DFT results

Calculations on a neutral B vacancy in V5GaB2 in I4/mcm (32-atom cell, from the pure elements) with SCAN+rVV10 (remark: doubtful: it includes the strain energy of another functional's geometry) yield an energy of formation of 3.53 eV.

With PBEsol, we obtain for a (110) slab of tetragonal YLa4Mg3 in P4/mmm (10.9 Å thick) an E_vac − E_F of 3.09 eV.

With HSE06, we obtain for the (0001) surface of Pt7Ag2 in P-31m (20.7 Å film) (remark: doubtful: it includes the strain energy of another functional's geometry) a γ_surf of 1.29 J/m^2.

With optB86b-vdW, we obtain for Mg3Y3CuZnAl in P-6 an average DOS within approximately ±0.4 eV of the Fermi level of 0.787 states/eV per atom.

With BEEF-vdW, we obtain for a neutral Cr vacancy in K2SrCr2O8 in R-3m (26-atom cell) (remark: doubtful: the cell's symmetry or starting geometry may have kept it from a lower structure) a calculated largest spacing between adjacent energy levels near the Fermi level of 1.890 eV and a calculated HOMO-LUMO gap of 1.890 eV.

Calculations on Nb4RhPt3 in P4/mmm with PBEsol yield an average volume per atom of 15.7 Å³/atom.

With r2SCAN, we obtain for BaAu3TlIn2 in Pm an average DOS within approximately ±0.4 eV of the Fermi level of 0.371 states/eV per atom, an energy of mixing ΔE_mix (reference states: BaAu3In3 and BaAu3Tl3, both in space group Pmmn) of 2.135 meV per atom, a Poisson's ratio (Voigt–Reuss–Hill average) of 0.340, an aggregate compressional wave velocity V_P of 2.855 km/s, a transverse sound velocity v_t of the polycrystalline aggregate of 1.405 km/s and a θ_D from the mean sound velocity of 160.7 K.

Calculations on TiW8 in I4/mmm with PET-OMAD-S (machine-learned potential) yield an elastic constant C44 of 111.4 GPa, a Poisson's ratio (Voigt–Reuss–Hill average) of 0.323, an aggregate compressional wave velocity V_P of 4.789 km/s, a transverse sound velocity v_t of the polycrystalline aggregate of 2.449 km/s and a θ_D from the mean sound velocity of 326.4 K.